First-principles data

GGA-PBEsol gives orthorhombic Y2AlN3 (yttrium aluminum nitride) (space group Immm, No. 71) a calculated bandgap energy of 0.56 eV. GGA-PBEsol predicts that w-boron nitride (+2% biaxial strain in the (11-20) plane) has a relative change in the (11-20) interplanar spacing of -0.383 %. WC gives tetragonal La2CoCuSb4 (lanthanum cobalt copper antimonide) (space group P-4m2, No. 115) (+1.5% biaxial strain in the (001) plane) an average DOS within approximately ±0.2 eV of the Fermi level of 0.668 states/eV per atom and a spin polarization near E_F of -36.13 %. GGA-PBE gives monoclinic MoSeTe (space group C2/m, No. 12) a calculated bandgap energy of 0.46 eV.